HSE06 ΔSCF on r2SCAN+rVV10 geometries run on clean m-HfO2(-111), surface Hf atom (bonded to 6 O; 1.4 Å below the surface's top heavy atom; one of 9 alike) (remark: its lab check passed, but had no case like this; its calibration, in a metal, may not carry over; less sure for a transition metal in a compound) finished: Hf 4f7/2 core-electron binding energy (CEBE) relative to vacuum after calibration to a single measured line = 21.66 eV